| formula | symmetry | case | theory | surface energy per unit area [J m⁻²] |
|---|---|---|---|---|
| Hf3RhO | Cmcm | (001) surface | DFT-r2SCAN | 1.80 |
| monoclinic O5ScTi2 | No. 15 | (112) face | DFT-r2SCAN | 1.32 |
| cristobalite-type BO4P | No. 82 | (112) face | DFT-r2SCAN | 0.92 |
| tetragonal CdGe2Tm2 | No. 127 | (221) face | DFT-r2SCAN | 1.23 |